DFT results

Formula	Space group	System	Functional	Remark	Substitution energy [eV]
cubic yttrium sesquioxide	#206	Pd_Y (site 1 of 2), 1/16 substitution	PBEsol	-	9.19
Mo₃VS₆Se₂	#187	Sb_S (site 2 of 3), 1/18 substitution	HSE06	doubtful: it includes the strain energy of another functional's geometry	2.53